compound; symmetry; system; functional; remark; result
B11 TiAg; P4/nmm; point defect Au_Ti, 1 in 16; DFT-LDA; -; DOS near E_F (about ±0.4 eV) 0.702 states/eV per atom
TaTi₅O₁₂; C2/m; -; PBEsol+U; -; DOS near E_F (about ±0.4 eV) 0.456 states/eV per atom
SnGe₅; C222₁; point defect N_Ge (site 2 of 4), 1 in 20; r2SCAN meta-GGA; -; "lattice parameter along the a axis 5.785 angstrom; lattice parameter b 17.05 angstrom; c lattice constant 5.761 angstrom; average distance from the impurity site to the 4 nearest atoms 2.111 angstrom; relative variation of the volume per atom -4.303 %"
Nb₆WIr; Amm2; point defect Sn_Nb (site 2 of 4), 16.7% Sn; v2-sregTM; -; DOS near E_F (about ±0.4 eV) 0.759 states/eV per atom
NaAuSe₂; P2₁/c; (100) face, 13.6 Å film; r²SCAN+SOC; doubtful: it includes the strain energy of another functional's geometry; surface energy per unit area 0.30 J/m2
CuO (cupric oxide); P4₂/mmc; point defect Si_O, 1 in 16; r2SCAN meta-GGA; -; substitution energy E_sub 2.99 eV
Co₈Ni₂Pt; C2/m; -; HSE06 hybrid DFT; doubtful: the cells may be in different spin or electronic states, so their differences needn't come from the stated change; maximum local spin moment 2.190 Bohr magnetons
BaSbAs; P3m1; -; r²SCAN+SOC; -; "DOS near E_F (about ±0.2 eV) 0.179 states/eV per atom; Fermi velocity averaged over the Fermi surface 5.738 10⁵ m/s"
WIr; P4/mmm; (110) face, 9.7 Å film; HSE06 hybrid DFT; -; DOS near E_F (about ±0.2 eV) 0.592 states/eV per atom
Rb₃K₂AuBi₂; R3̄m; neutral point defect Rb_Au, 32-atom cell; HSE06 hybrid DFT; -; "computed width of the largest electronic gap close to E_F 0.683 eV; computed HOMO-LUMO energy gap ΔE_HL 0.683 eV"
Ca₃GeN₃; R3̄; -; r2SCAN meta-GGA; -; formation energy per atom -1.01 eV atom⁻¹
HfFe₄Al₈; I4/mmm; point defect Pb_Al (12-fold site), 1 in 32; GGA-PBEsol; -; "lattice parameter along the a axis 8.537 angstrom; c lattice constant 4.942 angstrom; average distance from the impurity site to the 12 nearest atoms 2.789 angstrom; relative variation of the volume per atom 1.499 %"